Calculated properties

At the rMS-RPBEl level, Au7Pd2 [P-31m] shows a density of states within about 0.4 eV of the Fermi level of 0.391 states/eV per atom.

At the HSE06+D3(BJ) level, S4Te2Ti3 [C2/m] shows a density of states within about 0.4 eV of the Fermi level of 0.220 states/eV per atom.